{"formula": "CrFe₃Ni₁₂", "sg": "P4/mmm, No. 123", "xc": "r²SCAN", "density of states at the Fermi level [per eV per atom]": 0.70}